Relaxed structures from a DFT study of SiH4 adsorbed on Si-terminated PtSi(011) (axes b < a < c) precovered with 3.8 CH2CHCH2 per nm²

They can include metastable forms and reference structures, such as a clean host or a free molecule. Learned potentials proposed many of the starting structures, and made any amorphous part.

A slab (C18H34Pt48Si49), relaxed in rev-vdW-DF2 with the first 48 atoms held:
149
Lattice="13.2958 0 0 -5.9615 11.8844 0 0 0 27.5" pbc="T T F"
Si 6.135 1.099 6
Si 12.101 1.52 6
Si 1.321 4.07 6
Si 7.286 4.491 6
Si -3.494 7.041 6
Si 2.472 7.462 6
Si 4.988 10.012 6
Si -2.342 10.433 6
Pt 3.877 0.831 6.859
Pt 8.06 2.352 6.859
Pt -0.938 3.802 6.859
Pt 3.245 5.323 6.859
Pt 7.544 6.773 6.859
Pt -1.569 8.294 6.859
Pt 2.729 9.744 6.859
Pt 6.912 11.265 6.859
Pt 10.164 0.376 7.21
Pt 1.167 1.826 7.21
Pt 5.35 3.347 7.21
Pt 9.648 4.797 7.21
Pt 0.535 6.318 7.21
Pt 4.834 7.768 7.21
Pt -4.279 9.289 7.21
Pt 0.019 10.739 7.21
Si 7.906 0.108 8.069
Si 10.422 2.658 8.069
Si 3.091 3.079 8.069
Si 5.607 5.629 8.069
Si -1.723 6.051 8.069
Si 0.793 8.601 8.069
Si 6.758 9.022 8.069
Si -4.021 11.572 8.069
Si 4.608 0.151 9.099
Si 7.124 2.701 9.099
Si -0.206 3.122 9.099
Si 2.31 5.672 9.099
Si 8.275 6.093 9.099
Si -2.505 8.643 9.099
Si 3.461 9.065 9.099
Si 5.977 11.615 9.099
Pt 0.567 0.984 9.958
Pt 4.866 2.433 9.958
Pt 9.049 3.955 9.958
Pt 0.051 5.405 9.958
Pt 4.234 6.926 9.958
Pt 8.533 8.376 9.958
Pt -0.58 9.897 9.958
Pt 3.719 11.347 9.958
Pt 5.789 9.373 10.247
Pt 6.939 0.466 10.254
Pt 11.178 1.963 10.251
Pt 2.123 3.44 10.278
Pt 6.367 4.926 10.255
Pt -2.693 6.408 10.28
Pt 1.549 7.896 10.254
Pt -3.264 10.875 10.26
Si 2.851 1.297 11.084
Si 8.921 1.66 11.093
Si -1.965 4.266 11.081
Si 4.125 4.613 11.084
Si 6.54 7.222 11.088
Si -0.69 7.579 11.083
Si 1.719 10.197 11.086
Si 7.777 10.563 11.079
Si -0.414 1.17 12.29
Si 5.508 1.629 12.291
Si 8.052 4.149 12.316
Si 0.709 4.586 12.292
Si 3.213 7.113 12.297
Si 9.203 7.529 12.281
Si -1.589 10.07 12.289
Si 4.374 10.514 12.271
Pt 10.524 0.957 12.984
Pt 5.706 3.95 13.035
Pt 0.889 6.903 13.042
Pt 5.211 8.297 12.974
Pt -3.918 9.854 13.013
Pt 0.383 11.277 12.991
Pt 1.548 2.373 13.1
Pt -1.219 3.358 13.145
Pt 10.03 5.329 13.111
Pt 3.583 0.387 13.156
Pt 7.786 1.847 13.215
Pt 3 4.828 13.171
Pt 7.263 6.344 13.21
Pt -1.806 7.782 13.175
Pt 2.435 9.31 13.197
Pt 6.654 10.758 13.199
Si 1.327 0.108 14.093
Si 3.827 2.707 14.114
Si 9.819 3.07 14.098
Si -0.99 5.655 14.136
Si 4.963 6.094 14.11
Si 7.505 8.638 14.086
Si 0.147 9.057 14.109
Si 2.692 11.606 14.072
C 8.022 1.713 15.54
C 6.828 10.655 15.513
H 6.983 1.893 15.83
C 8.978 2.857 15.803
H 5.785 10.83 15.8
C -5.515 11.807 15.789
C 8.52 0.316 15.875
H 0.318 3.394 15.906
H 2.562 7.126 15.852
C 7.337 9.266 15.874
H -0.111 0.86 15.951
H 4.64 1.403 16.022
C 4.232 2.429 15.972
H 8.429 3.792 15.999
C -0.555 5.407 15.994
C 4.593 6.296 15.984
C -0.172 9.191 15.995
H -2.349 9.523 15.961
H 0.418 5.914 16.123
H 5.032 3.13 16.266
H 4.263 5.293 16.305
C 3.545 7.305 16.305
H -0.214 8.141 16.335
H 9.466 0.301 16.437
C -0.445 3.984 16.426
H 6.582 8.679 16.418
H 8.278 9.278 16.445
C -1.416 9.913 16.388
H 1.8 11.613 16.416
H 7.98 6.148 16.526
H 5.546 6.522 16.491
H 0.719 9.651 16.455
H 2.18 1.926 16.591
H 9.69 2.672 16.625
H -1.307 5.951 16.59
H -4.84 11.63 16.645
C 3.03 2.572 16.841
C 3.719 8.394 17.064
H -3.291 7.327 17.176
H 2.901 9.092 17.249
C -1.463 10.981 17.192
C -1.179 3.41 17.386
H -2.408 11.465 17.447
H 4.676 8.621 17.539
H -0.559 11.405 17.638
H -1.04 2.362 17.66
Si 8.85 6.529 17.677
C 2.901 3.429 17.86
H -1.936 3.97 17.942
H 3.717 4.091 18.161
H 1.974 3.495 18.431
H 9.35 5.297 18.351
H 8.068 7.34 18.653

A slab (C18H34Pt48Si49), relaxed in rev-vdW-DF2 with the first 48 atoms held:
149
Lattice="13.2958 0 0 -5.9615 11.8844 0 0 0 27.5" pbc="T T F"
Si 6.135 1.099 6
Si 12.101 1.52 6
Si 1.321 4.07 6
Si 7.286 4.491 6
Si -3.494 7.041 6
Si 2.472 7.462 6
Si 4.988 10.012 6
Si -2.342 10.433 6
Pt 3.877 0.831 6.859
Pt 8.06 2.352 6.859
Pt -0.938 3.802 6.859
Pt 3.245 5.323 6.859
Pt 7.544 6.773 6.859
Pt -1.569 8.294 6.859
Pt 2.729 9.744 6.859
Pt 6.912 11.265 6.859
Pt 10.164 0.376 7.21
Pt 1.167 1.826 7.21
Pt 5.35 3.347 7.21
Pt 9.648 4.797 7.21
Pt 0.535 6.318 7.21
Pt 4.834 7.768 7.21
Pt -4.279 9.289 7.21
Pt 0.019 10.739 7.21
Si 7.906 0.108 8.069
Si 10.422 2.658 8.069
Si 3.091 3.079 8.069
Si 5.607 5.629 8.069
Si -1.723 6.051 8.069
Si 0.793 8.601 8.069
Si 6.758 9.022 8.069
Si -4.021 11.572 8.069
Si 4.608 0.151 9.099
Si 7.124 2.701 9.099
Si -0.206 3.122 9.099
Si 2.31 5.672 9.099
Si 8.275 6.093 9.099
Si -2.505 8.643 9.099
Si 3.461 9.065 9.099
Si 5.977 11.615 9.099
Pt 0.567 0.984 9.958
Pt 4.866 2.433 9.958
Pt 9.049 3.955 9.958
Pt 0.051 5.405 9.958
Pt 4.234 6.926 9.958
Pt 8.533 8.376 9.958
Pt -0.58 9.897 9.958
Pt 3.719 11.347 9.958
Pt 5.79 9.373 10.247
Pt 6.939 0.466 10.254
Pt 11.178 1.963 10.251
Pt 2.123 3.44 10.278
Pt 6.367 4.926 10.255
Pt -2.693 6.408 10.28
Pt 1.549 7.896 10.254
Pt -3.264 10.875 10.26
Si 2.852 1.297 11.084
Si 8.921 1.66 11.093
Si -1.965 4.266 11.081
Si 4.125 4.613 11.084
Si 6.54 7.221 11.088
Si -0.69 7.579 11.084
Si 1.719 10.197 11.086
Si 7.777 10.563 11.079
Si -0.414 1.17 12.289
Si 5.509 1.629 12.291
Si 8.053 4.15 12.316
Si 0.71 4.586 12.292
Si 3.214 7.113 12.297
Si 9.204 7.529 12.281
Si -1.589 10.07 12.29
Si 4.374 10.514 12.271
Pt 10.525 0.957 12.983
Pt 5.706 3.951 13.035
Pt 0.89 6.904 13.04
Pt 5.212 8.297 12.974
Pt -3.917 9.854 13.013
Pt 0.383 11.277 12.992
Pt 1.548 2.373 13.1
Pt -1.218 3.358 13.145
Pt 10.031 5.329 13.112
Pt 3.584 0.388 13.157
Pt 7.786 1.848 13.215
Pt 3 4.828 13.17
Pt 7.264 6.344 13.211
Pt -1.804 7.782 13.176
Pt 2.436 9.31 13.196
Pt 6.654 10.758 13.198
Si 1.327 0.108 14.092
Si 3.827 2.707 14.115
Si 9.82 3.07 14.099
Si -0.988 5.655 14.135
Si 4.963 6.094 14.111
Si 7.506 8.639 14.086
Si 0.148 9.057 14.109
Si 2.693 11.606 14.072
C 8.023 1.714 15.54
C 6.829 10.655 15.513
H 6.985 1.894 15.831
C 8.98 2.858 15.804
H 2.57 7.156 15.842
H 5.785 10.831 15.799
C -5.514 11.806 15.789
C 8.521 0.316 15.875
H 0.316 3.383 15.898
C 7.337 9.266 15.874
H -0.109 0.86 15.952
H 4.646 1.407 16.022
C 4.234 2.431 15.972
H 8.43 3.793 16.001
C -0.541 5.403 15.991
C 4.587 6.295 15.983
C -0.166 9.189 15.996
H -2.339 9.543 15.966
H 0.438 5.901 16.111
H 5.031 3.135 16.266
H 4.243 5.296 16.299
C 3.552 7.317 16.304
H -0.217 8.138 16.333
H 9.467 0.3 16.438
C -0.44 3.979 16.422
H 6.583 8.679 16.417
H 8.278 9.28 16.445
C -1.402 9.922 16.393
H 1.801 11.613 16.415
H 5.542 6.507 16.495
H 0.731 9.638 16.455
H 2.184 1.92 16.593
H 9.692 2.672 16.625
H -1.283 5.954 16.593
H 7.925 6.131 16.573
H -4.839 11.629 16.644
C 3.032 2.57 16.842
H -3.289 7.302 17.025
C 3.735 8.397 17.072
C -1.436 10.988 17.2
H 2.927 9.107 17.256
C -1.175 3.411 17.386
H -2.375 11.48 17.459
Si 8.882 6.543 17.641
H 4.693 8.607 17.558
H -0.526 11.401 17.646
H -1.041 2.361 17.659
C 2.9 3.426 17.861
H -1.924 3.976 17.945
H 3.714 4.091 18.161
H 9.413 5.331 18.326
H 1.973 3.488 18.432
H 8.184 7.403 18.639

A slab (C18H34Pt48Si49), relaxed in rev-vdW-DF2 with the first 48 atoms held:
149
Lattice="13.2958 0 0 -5.9615 11.8844 0 0 0 27.5" pbc="T T F"
Si 6.135 1.099 6
Si 12.101 1.52 6
Si 1.321 4.07 6
Si 7.286 4.491 6
Si -3.494 7.041 6
Si 2.472 7.462 6
Si 4.988 10.012 6
Si -2.342 10.433 6
Pt 3.877 0.831 6.859
Pt 8.06 2.352 6.859
Pt -0.938 3.802 6.859
Pt 3.245 5.323 6.859
Pt 7.544 6.773 6.859
Pt -1.569 8.294 6.859
Pt 2.729 9.744 6.859
Pt 6.912 11.265 6.859
Pt 10.164 0.376 7.21
Pt 1.167 1.826 7.21
Pt 5.35 3.347 7.21
Pt 9.648 4.797 7.21
Pt 0.535 6.318 7.21
Pt 4.834 7.768 7.21
Pt -4.279 9.289 7.21
Pt 0.019 10.739 7.21
Si 7.906 0.108 8.069
Si 10.422 2.658 8.069
Si 3.091 3.079 8.069
Si 5.607 5.629 8.069
Si -1.723 6.051 8.069
Si 0.793 8.601 8.069
Si 6.758 9.022 8.069
Si -4.021 11.572 8.069
Si 4.608 0.151 9.099
Si 7.124 2.701 9.099
Si -0.206 3.122 9.099
Si 2.31 5.672 9.099
Si 8.275 6.093 9.099
Si -2.505 8.643 9.099
Si 3.461 9.065 9.099
Si 5.977 11.615 9.099
Pt 0.567 0.984 9.958
Pt 4.866 2.433 9.958
Pt 9.049 3.955 9.958
Pt 0.051 5.405 9.958
Pt 4.234 6.926 9.958
Pt 8.533 8.376 9.958
Pt -0.58 9.897 9.958
Pt 3.719 11.347 9.958
Pt -2.692 6.403 10.248
Pt 6.938 0.468 10.278
Pt 11.181 1.955 10.253
Pt 2.12 3.437 10.276
Pt 6.364 4.925 10.252
Pt 1.551 7.905 10.262
Pt 5.791 9.377 10.255
Pt -3.266 10.877 10.252
Si 2.85 1.295 11.079
Si 8.939 1.641 11.087
Si -1.942 4.25 11.086
Si 4.124 4.609 11.076
Si 6.533 7.225 11.09
Si -0.703 7.592 11.081
Si 1.706 10.21 11.09
Si 7.773 10.572 11.093
Si -0.432 1.176 12.314
Si 5.525 1.611 12.291
Si 8.027 4.137 12.299
Si 0.718 4.562 12.28
Si 3.222 7.101 12.292
Si 9.187 7.544 12.272
Si -1.562 10.08 12.29
Si 4.36 10.538 12.295
Pt 10.519 0.975 13.031
Pt 5.704 3.928 13.031
Pt 10.023 5.323 12.97
Pt 0.892 6.886 13.017
Pt 5.196 8.303 12.999
Pt -3.919 9.871 12.984
Pt 3.594 0.387 13.144
Pt 1.547 2.359 13.101
Pt 0.397 11.285 13.097
Pt 7.816 1.851 13.179
Pt -1.22 3.371 13.209
Pt 3.008 4.809 13.166
Pt 7.25 6.338 13.2
Pt -1.832 7.783 13.194
Pt 2.435 9.3 13.169
Pt 6.64 10.761 13.218
Si 1.337 0.104 14.096
Si 3.821 2.685 14.127
Si 9.778 3.118 14.11
Si -0.981 5.665 14.087
Si 4.96 6.077 14.103
Si 7.507 8.637 14.076
Si 0.179 9.026 14.106
Si 2.672 11.607 14.119
C -1.67 7.679 15.506
C 6.878 10.638 15.539
H -2.719 7.833 15.786
C -0.743 8.849 15.779
H 5.84 10.803 15.839
C -5.475 11.797 15.798
H 5.123 0.441 15.921
H 7.328 3.954 15.924
C -1.136 6.3 15.874
C 7.399 9.248 15.877
H -1.312 9.785 15.907
H -0.076 0.846 15.969
C 4.241 2.457 15.99
C 9.444 3.367 15.987
C 4.692 6.184 16
C 3.062 11.421 15.993
H 5.207 2.978 16.12
H 2.571 5.603 16.135
H 9.877 0.218 16.17
H 3.405 10.391 16.183
C 8.309 4.28 16.291
C 4.361 1.038 16.435
H 9.255 2.358 16.39
H 10.385 3.73 16.433
H 5.092 5.222 16.37
H -1.865 5.71 16.448
H -0.18 6.331 16.418
H 5.343 6.984 16.387
H 8.362 9.252 16.411
H 0.983 3.535 16.472
C 3.286 6.372 16.453
H 6.667 8.663 16.455
H 3.481 3.002 16.576
H -0.081 8.708 16.649
H -4.773 11.633 16.632
H 7.451 0.906 16.717
C 8.405 5.458 16.92
C 1.898 11.78 16.852
H 7.527 6.082 17.094
C 2.853 7.403 17.185
H 9.36 5.837 17.292
C 3.628 0.47 17.4
H 1.808 7.485 17.488
H 3.531 8.194 17.516
H -1.063 2.909 17.631
C 1.316 10.969 17.742
H -2.188 11.308 17.68
Si 0.332 3.407 17.809
H 1.688 9.958 17.916
H 2.869 1.03 17.95
H 0.456 11.297 18.327
H 0.304 4.732 18.491
H 1.09 2.438 18.651

A slab (C18H34Pt48Si49), relaxed in rev-vdW-DF2 with the first 48 atoms held:
149
Lattice="13.2958 0 0 -5.9615 11.8844 0 0 0 27.5" pbc="T T F"
Si 6.135 1.099 6
Si 12.101 1.52 6
Si 1.321 4.07 6
Si 7.286 4.491 6
Si -3.494 7.041 6
Si 2.472 7.462 6
Si 4.988 10.012 6
Si -2.342 10.433 6
Pt 3.877 0.831 6.859
Pt 8.06 2.352 6.859
Pt -0.938 3.802 6.859
Pt 3.245 5.323 6.859
Pt 7.544 6.773 6.859
Pt -1.569 8.294 6.859
Pt 2.729 9.744 6.859
Pt 6.912 11.265 6.859
Pt 10.164 0.376 7.21
Pt 1.167 1.826 7.21
Pt 5.35 3.347 7.21
Pt 9.648 4.797 7.21
Pt 0.535 6.318 7.21
Pt 4.834 7.768 7.21
Pt -4.279 9.289 7.21
Pt 0.019 10.739 7.21
Si 7.906 0.108 8.069
Si 10.422 2.658 8.069
Si 3.091 3.079 8.069
Si 5.607 5.629 8.069
Si -1.723 6.051 8.069
Si 0.793 8.601 8.069
Si 6.758 9.022 8.069
Si -4.021 11.572 8.069
Si 4.608 0.151 9.099
Si 7.124 2.701 9.099
Si -0.206 3.122 9.099
Si 2.31 5.672 9.099
Si 8.275 6.093 9.099
Si -2.505 8.643 9.099
Si 3.461 9.065 9.099
Si 5.977 11.615 9.099
Pt 0.567 0.984 9.958
Pt 4.866 2.433 9.958
Pt 9.049 3.955 9.958
Pt 0.051 5.405 9.958
Pt 4.234 6.926 9.958
Pt 8.533 8.376 9.958
Pt -0.58 9.897 9.958
Pt 3.719 11.347 9.958
Pt -2.692 6.403 10.248
Pt 6.938 0.468 10.278
Pt 11.181 1.955 10.253
Pt 2.121 3.437 10.276
Pt 6.364 4.925 10.252
Pt 1.55 7.905 10.262
Pt 5.791 9.377 10.255
Pt -3.266 10.877 10.252
Si 2.849 1.295 11.079
Si 8.939 1.641 11.087
Si -1.942 4.251 11.086
Si 4.124 4.609 11.077
Si 6.533 7.225 11.09
Si -0.703 7.592 11.081
Si 1.706 10.21 11.089
Si 7.773 10.572 11.093
Si -0.432 1.177 12.313
Si 5.524 1.612 12.291
Si 8.028 4.138 12.299
Si 0.718 4.563 12.28
Si 3.223 7.101 12.292
Si 9.187 7.545 12.272
Si -1.563 10.081 12.29
Si 4.36 10.539 12.295
Pt 10.518 0.976 13.031
Pt 5.704 3.929 13.032
Pt 10.024 5.324 12.971
Pt 0.893 6.887 13.017
Pt 5.196 8.304 12.998
Pt -3.92 9.872 12.986
Pt 3.593 0.388 13.145
Pt 1.546 2.36 13.101
Pt 0.396 11.286 13.095
Pt 7.815 1.853 13.178
Pt -1.219 3.372 13.209
Pt 3.008 4.81 13.167
Pt 7.251 6.339 13.201
Pt -1.831 7.784 13.196
Pt 2.435 9.301 13.168
Pt 6.639 10.762 13.217
Si 1.336 0.105 14.097
Si 3.821 2.685 14.127
Si 9.779 3.119 14.11
Si -0.98 5.666 14.087
Si 4.961 6.078 14.103
Si 7.506 8.638 14.077
Si 0.179 9.028 14.106
Si 2.67 11.608 14.118
C -1.666 7.681 15.508
C 6.872 10.641 15.537
H -2.715 7.835 15.789
C -0.739 8.851 15.78
H 5.833 10.807 15.835
C -5.481 11.799 15.798
H 5.101 0.43 15.923
H 7.335 3.95 15.938
C -1.13 6.303 15.875
C 7.391 9.251 15.877
H -1.308 9.787 15.91
H -0.081 0.849 15.967
C 4.241 2.454 15.99
C 9.453 3.366 15.988
C 4.691 6.184 15.999
C 3.05 11.429 15.994
H 5.213 2.963 16.117
H 2.536 5.741 16.118
H 9.874 0.212 16.169
H 3.374 10.395 16.196
C 8.318 4.276 16.3
C 4.345 1.035 16.436
H 9.268 2.355 16.391
H 10.395 3.729 16.43
H 5.025 5.194 16.362
H -0.173 6.335 16.417
C 3.298 6.459 16.448
H 5.391 6.936 16.396
H 6.655 8.665 16.45
H 8.351 9.253 16.416
H 1.017 3.586 16.48
H -1.857 5.713 16.452
H 3.488 3.009 16.576
H -0.076 8.71 16.649
H -4.78 11.634 16.633
H 7.447 0.939 16.685
C 1.887 11.815 16.844
C 8.415 5.452 16.932
H 7.537 6.074 17.113
C 2.928 7.509 17.187
H 9.372 5.831 17.3
C 3.606 0.474 17.401
H 1.888 7.655 17.485
H 3.653 8.252 17.532
H -1.037 2.985 17.637
H -2.221 11.311 17.681
Si 0.365 3.46 17.817
C 1.297 11.028 17.75
H 1.662 10.019 17.949
H 2.852 1.042 17.95
H 0.439 11.375 18.327
H 0.358 4.782 18.507
H 1.108 2.475 18.652

A slab (C18H34Pt48Si49), relaxed in rev-vdW-DF2 with the first 48 atoms held:
149
Lattice="13.2958 0 0 -5.9615 11.8844 0 0 0 27.5" pbc="T T F"
Si 6.135 1.099 6
Si 12.101 1.52 6
Si 1.321 4.07 6
Si 7.286 4.491 6
Si -3.494 7.041 6
Si 2.472 7.462 6
Si 4.988 10.012 6
Si -2.342 10.433 6
Pt 3.877 0.831 6.859
Pt 8.06 2.352 6.859
Pt -0.938 3.802 6.859
Pt 3.245 5.323 6.859
Pt 7.544 6.773 6.859
Pt -1.569 8.294 6.859
Pt 2.729 9.744 6.859
Pt 6.912 11.265 6.859
Pt 10.164 0.376 7.21
Pt 1.167 1.826 7.21
Pt 5.35 3.347 7.21
Pt 9.648 4.797 7.21
Pt 0.535 6.318 7.21
Pt 4.834 7.768 7.21
Pt -4.279 9.289 7.21
Pt 0.019 10.739 7.21
Si 7.906 0.108 8.069
Si 10.422 2.658 8.069
Si 3.091 3.079 8.069
Si 5.607 5.629 8.069
Si -1.723 6.051 8.069
Si 0.793 8.601 8.069
Si 6.758 9.022 8.069
Si -4.021 11.572 8.069
Si 4.608 0.151 9.099
Si 7.124 2.701 9.099
Si -0.206 3.122 9.099
Si 2.31 5.672 9.099
Si 8.275 6.093 9.099
Si -2.505 8.643 9.099
Si 3.461 9.065 9.099
Si 5.977 11.615 9.099
Pt 0.567 0.984 9.958
Pt 4.866 2.433 9.958
Pt 9.049 3.955 9.958
Pt 0.051 5.405 9.958
Pt 4.234 6.926 9.958
Pt 8.533 8.376 9.958
Pt -0.58 9.897 9.958
Pt 3.719 11.347 9.958
Pt -2.692 6.403 10.247
Pt 6.937 0.469 10.279
Pt 11.181 1.955 10.255
Pt 2.121 3.436 10.277
Pt 6.364 4.925 10.255
Pt 1.549 7.904 10.26
Pt 5.792 9.379 10.253
Pt -3.264 10.876 10.253
Si 2.85 1.295 11.082
Si 8.938 1.642 11.085
Si -1.942 4.251 11.086
Si 4.124 4.608 11.082
Si 6.534 7.226 11.088
Si -0.706 7.593 11.082
Si 1.703 10.211 11.084
Si 7.775 10.572 11.091
Si -0.431 1.177 12.312
Si 5.523 1.617 12.293
Si 8.027 4.144 12.298
Si 0.721 4.558 12.278
Si 3.224 7.101 12.288
Si 9.19 7.544 12.274
Si -1.563 10.081 12.292
Si 4.357 10.543 12.291
Pt 10.516 0.979 13.035
Pt 5.702 3.933 13.045
Pt 10.027 5.327 12.974
Pt 0.897 6.883 13.011
Pt 5.196 8.307 12.989
Pt -3.919 9.87 12.988
Pt 3.596 0.388 13.149
Pt 1.549 2.358 13.103
Pt 0.395 11.287 13.103
Pt 7.812 1.86 13.172
Pt -1.218 3.37 13.206
Pt 3.008 4.813 13.172
Pt 7.25 6.342 13.2
Pt -1.825 7.785 13.205
Pt 2.432 9.302 13.157
Pt 6.636 10.762 13.209
Si 1.337 0.101 14.094
Si 3.82 2.686 14.134
Si 9.78 3.124 14.109
Si -0.972 5.661 14.086
Si 4.961 6.088 14.107
Si 7.503 8.639 14.076
Si 0.178 9.02 14.097
Si 2.671 11.621 14.114
C -1.637 7.664 15.527
C 6.858 10.645 15.526
H -2.681 7.835 15.814
C -0.689 8.819 15.799
H 5.818 10.825 15.811
C -5.482 11.79 15.792
H 7.372 4.106 15.874
C -1.124 6.273 15.879
C 7.355 9.249 15.875
H 5.03 0.418 15.983
H -0.064 0.848 15.973
C 4.225 2.461 16.002
C 9.425 3.332 15.984
C 4.652 6.23 15.995
H 2.469 6.515 15.992
H -1.251 9.753 15.974
H 3.491 10.337 16.034
C 3.067 11.356 15.974
H 5.212 2.939 16.135
H 9.816 0.187 16.263
H 9.126 2.325 16.317
C 8.357 4.319 16.308
H 4.637 5.182 16.344
H -1.873 5.682 16.425
H -0.177 6.275 16.442
H 5.539 6.712 16.44
C 3.4 6.932 16.396
H 6.593 8.667 16.416
H 8.297 9.239 16.444
C 4.277 1.048 16.472
H 10.38 3.585 16.477
H 3.48 3.045 16.572
H -0.005 8.642 16.648
H 1.032 10.807 16.606
H -4.778 11.608 16.62
C 1.86 11.487 16.837
C 8.514 5.425 17.044
H 7.682 6.105 17.231
C 3.346 8.015 17.179
C 3.502 0.526 17.43
H 2.397 8.486 17.442
H 9.474 5.687 17.497
H 4.249 8.466 17.601
H -2.363 11.366 17.735
C 7.662 0.485 17.831
H 11.429 1.314 17.883
H 2.753 1.128 17.952
H 8.451 1.187 18.111
H 6.732 0.535 18.399
H 5.504 10.836 18.467
Si 11.757 0.33 18.955
H -0.092 0.441 19.296
H 10.933 0.619 20.161
